Simulation summary

Q: What does GFN1-xTB (tight binding) give for Si2CGe (I-42d, tetragonal) ((001) in-plane biaxial strain of -2.25%)?
A: The calculated E_g is 0.75 eV.

Q: What does PET-OMat-S (machine-learned potential) give for Mg3ZrPd4 (P4/mmm)?
A: The lowest zone-center optical phonon frequency (negative if imaginary) is 62.51 cm⁻¹.

Q: What does rSCAN give for Sr2Al3Sn (R-3m, rhombohedral)?
A: The calculated E_g is 0.00 eV.

Q: What does MS1 give for FrRb2TaO4 (I-42m, tetragonal)?
A: The calculated E_g is 3.84 eV.